First-principles data

tetragonal SnInCu (space group P4₂/mmc), (101) slab, 10.9 Å slab / vdW-DF-cx (remark: doubtful: it includes the strain energy of another functional's geometry) / γ_surf: 0.8 J/m²
rhombohedral Sn₄Cu₂Ag (space group R-3m), (10-11) slab, 7.4 Å slab / PET-MAD-S 1.6 (machine-learned potential) / γ_surf: 0.7 J/m²
tetragonal AgIr₂Mg₃ (space group P4/mmm), (110) slab, 9.0 Å slab / HSE (remark: doubtful: it includes the strain energy of another functional's geometry) / γ_surf: 1.6 J/m²
tetragonal SnCdNaKS₄ (space group I-4), (100) slab, 13.9 Å slab / PET-OMat-S+D3(BJ) (machine-learned potential) / γ_surf: 0.4 J/m²
monoclinic Bi₂Ir (space group C2/m), (001) slab, 11.7 Å slab / vdW-DF-C09 (remark: doubtful: it includes the strain energy of another functional's geometry) / γ_surf: 0.9 J/m²
full-Heusler TiMn2Ge (space group Fm-3m), (110) surface, 6.1 Å film / GGA-PBEsol (remark: doubtful) / γ_surf: 2.3 J/m²
hexagonal HfN (hafnium(III) nitride) (space group P6₃/mmc), (10-10) slab, 5.4 Å slab / HISS (remark: doubtful: it includes the strain energy of another functional's geometry) / γ_surf: 2.1 J/m²
rhombohedral Cu₂AgNi (space group R-3m), (11-20) slab, 5.2 Å slab / r²SCAN (remark: doubtful) / γ_surf: 1.5 J/m²
orthorhombic Sr₂ZnPBi (space group Cmc2₁), (110) slab, 8.5 Å slab / SevenNet-l3i5 (machine-learned potential) / γ_surf: 0.6 J/m²
CaPt2Ga2 (space group P4/nmm), (100) surface, 8.2 Å film / vdW-DF3-opt2 (remark: doubtful: it includes the strain energy of another functional's geometry) / γ_surf: 1.2 J/m²
SrSbS2I (space group P21/m), (010) surface, 15.7 Å film / r²SCAN (remark: doubtful: it includes the strain energy of another functional's geometry) / γ_surf: 0.2 J/m²
orthorhombic AlPt₄Sc₂Ge (space group Amm2), (010) slab, 7.0 Å slab / MACE-MPA-0 (machine-learned potential) / γ_surf: 1.5 J/m²
orthorhombic La₂Mg (space group Cmcm), (100) slab, 7.6 Å slab / PET-OMat-S (machine-learned potential) / γ_surf: 0.7 J/m²
orthorhombic InSc₂YN₄ (space group Imma), (110) slab, 6.9 Å slab / SevenNet-l3i5 (machine-learned potential) / γ_surf: 0.9 J/m²
HgZn4Te5 (space group Imm2), (010) surface, 10.9 Å film / r²SCAN+rVV10 / γ_surf: 0.4 J/m²
monoclinic Mo₂TiZrC₄ (space group C2/m), (010) slab, 6.2 Å slab / SevenNet-l3i5 (machine-learned potential) / γ_surf: 2.4 J/m²